First-principles data

When the gas-phase dissociative electron attachment e⁻ + Y(NH2)(OiPr)2 → Y(NH2)(OiPr) + OiPr⁻ is calculated with ωB97M-V//ωB97X-D3(BJ) (remark: not checked against measurements), the E_th (thermochemical, 0 K) is 3.22 eV. We ran HSE06 on a near-interface C dangling bond (three C–Si back bonds) in polar-face 4H-SiC/SiO2 after O addition (interface 2 (SiO2 on the carbon face, (000-1), of 4H-SiC), 1.0 Å into the 4H-SiC) (remark: one site in one model; a lower structure may be missing; the passivant also bonds to other atoms; this method missed its lab check) and found that its trap energy E_T − E_V for the 0/-1 transition, with E_V of 4H-SiC is 1.75 eV. When the aqueous conversion of [In(C5H7O2)2(H2O)2]⁺ (octahedral, singlet, ligand bound by 4 carbonyl O) to [In(C5H7O2)2(H2O)3]⁺ (capped trigonal prismatic, singlet, ligand bound by 4 carbonyl O) (balanced by liquid water; ligand, in any protonation state: acetylacetonate) is calculated with LC-ωPBE-D3(BJ)/SMD//B3LYP-D4 with no outer waters (remark: not checked against measurements), the standard Gibbs free energy change at 25 °C is 27.0 kJ/mol. We ran transition-state theory on RPBE with r2SCAN+rVV10's prefactor on one adsorbed Mn atom on an Al(100) substrate (remark: the same calculation in r2SCAN+rVV10 missed its lab check on barriers; the prefactor is assumed, and may be tenfold off; only a scale, as the barrier is under 3 kT) and found that its exchange frequency per pathway with a surface atom at 400 °C is 5e+11 s⁻¹. We ran harmonic transition-state theory on r2SCAN+rVV10//rev-vdW-DF2 on the reaction IrCl(CO)3* → IrCl(CO)2* + CO* on Si-terminated IrSi(011) (axes b < a < c) precovered with 3.8 N(CH3)2 per nm² (supercell area of 1.57 nm²) (remark: the same calculation in rev-vdW-DF2 missed its lab check on clean surfaces' barriers; the saddle has no imaginary mode on a rigid slab; any barrier to entering the layer is left out; may be too fast, as any rise to the separated fragments isn't counted) and found that its log10 of the probability of reaction per impinging gas molecule at 300 °C, provided the layer does not block it is 0.0. When TS1 (aqueous Si–Ge cleavage by HF2⁻, Si(GeH3)(OH)2-GeH3 cluster model of SiGe) (1 further explicit water, etchant at 1 mol/L, associative path; at this point: Si-F forms) is calculated with ωB97M-V/SMD//B3LYP-D4, the WBI of the Si–Ge bond to the leaving group is 0.90, the IAO partial charge of the central Si is 1.19 e, the leaving-germanium IAO charge is 0.14 e and the Wiberg bond order (WBO) of the forming silicon–fluorine bond is 0.17. When the gas-phase protolysis Pt(MeCp)(CH3)2F + HF → Pt(MeCp)(CH3)F2 + CH4 is calculated with transition-state theory with Eckart tunneling on r2SCAN-D4//ωB97X-D3(BJ) (remark: the same calculation in ωB97M-V missed its lab check on rates; part of the path wasn't followed, so the barrier may be higher), the log10(k_∞/cm³ molecule⁻¹ s⁻¹) at 100 °C is -30.4, the log10(k_∞/cm³ molecule⁻¹ s⁻¹) at 200 °C is -26.7, the log10(k_∞/cm³ molecule⁻¹ s⁻¹) at 300 °C is -24.3 and the log10(k_∞/cm³ molecule⁻¹ s⁻¹) at 400 °C is -22.6. We ran r2SCAN on an In atom (bonded to 7 O at 2.10 to 2.62 Å) in amorphous In-Ga-Zn oxide (In:Ga:Zn = 4:1:1) (defect-free, quenched sample 6) (remark: such values missed their lab check, which had only other elements; a learned potential made the glass) and found that its ¹¹⁵In nuclear quadrupole coupling constant (C_Q) is 183 MHz and its quadrupolar asymmetry parameter η_Q is 0.56. We ran r2SCAN on the (111) surface of TiO2 in P42/mnm (rutile-type structure, 15.3 Å slab, with a stepped cut in a cell of 5.46 × 10.69 Å at 102°, for the Ti atom 0.75 Å below the outermost atom) (remark: may depend on the slab's thickness; the clean faces are a reconstruction, which may need heat to form) and found that its Bader effective charge Q is 2.29 e and its shortest Ti-O interatomic distance is 1.79 Å. We ran HSE06 ΔSCF on an O atom (bonded to 2 Si at 1.60 Å with an angle of 152°; 2.6 Å from the defect's centre; 2.9 Å into the amorphous SiO2 from the SiO2/HfO2 interface nearest the channel's upper face) at interstitial O (charge 0; 1.1 Å into the amorphous SiO2 from the Si/SiO2 interface at the channel's upper face) in a stack of HfO2/SiO2 on Si(001) (remark: atoms' shifts narrowly missed their lab check; one small model of the interface; atoms move off their sites) and found that its O 1s core-level shift relative to the mean binding energy inside the defect-free amorphous SiO2 on the channel's upper face is -0.04 eV. When a C atom (in C4H13N2Si; bonded to 3 H and N; one of 4 alike) of the adsorbed product of the step O-H* + SiH(NMe2)3 → O-SiH(NMe2)2* + HNMe2 on Ge(100)-(2×1), with one OH and one H on each dimer, and every OH on the same side of the row (coverage 0.78 per nm²) is calculated with r2SCAN+rVV10 (remark: the product may have lower forms), the shortest C–H bond is 1.09 Å, the C-H bond length (max) is 1.10 Å, the bonded C–N distance is 1.45 Å and the perpendicular height above the outermost heavy atom of the adsorbate-free substrate is 3.0 Å. When a substitutional cobalt impurity at the silicon site in sinoite (Si2N2O) (charge +1, spin 3, about C1 symmetry, nucleus: Si with 1 O at 1.63 Å and 3 N at 1.71 Å, 3.18 Å from the atom with the most spin) is calculated with HSE06, the site spin magnetisation (Voronoi-cell integration) is 0.010 electrons, the l = 0 projected spin population in the atom's PAW sphere is 0.001 electrons, the atomic p spin population ρ_p (PAW sphere) is 0.004 electrons and the integrated d spin density inside the atomic PAW sphere is 0.006 electrons. We ran HISS on a substitutional tantalum impurity at the aluminum site in alpha-Al2O3 (spin magnetic moments of 0 and 1 μB in charge states +2 and +1, respectively) (remark: such values missed their lab check) and found that its emission linewidth at 0 K for hole capture by the +1 charge state is 0.76 eV. When adsorbed Al(CH3)2ClI → adsorbed Al(CH3)2I + adsorbed Cl on θ-CuAl2(101) with Al/Cu termination is calculated with harmonic transition-state theory on rev-vdW-DF2 (remark: this method missed its lab check on barriers; an adsorbate has partly split), the log10 of the site-normalized backward rate constant in s⁻¹ at unit coverages, 300 °C is 8.0. We ran HSE06 + one-dimensional multiphonon theory on a substitutional platinum impurity at the tin site in rutile SnO2 in P4_2/mnm (spin magnetic moments of 1 and 0 μB in charge states +1 and 0, respectively) (remark: other routes probably dominate; such values missed their lab check badly, and real capture can be far faster) and found that its direct nonradiative multiphonon electron capture cross section at T = 300 K, initial charge state +1 is 5.9e-22 cm², its direct nonradiative multiphonon electron capture cross section at T = 150 K, initial charge state +1 is 3.2e-22 cm², its direct nonradiative multiphonon electron capture cross section at T = 450 K, initial charge state +1 is 1.9e-21 cm², its electron capture coefficient C_n at 300 K by direct multiphonon capture, initial charge state +1 is 1.4e-14 cm³/s and its apparent activation energy for thermally activated electron capture, from σ_n(T) near 300 K, capture at charge +1 is 0.06 eV. We ran PW6B95-D3(BJ)//ωB97X-D3(BJ) on the gas-phase oxidative addition Rh(EtCp) + HI → RhH(EtCp)I (remark: the same calculation in ωB97M-V missed its lab check on transition metals' reaction enthalpies) and found that its ΔH_r(T = 298 K) is -235.4 kJ/mol.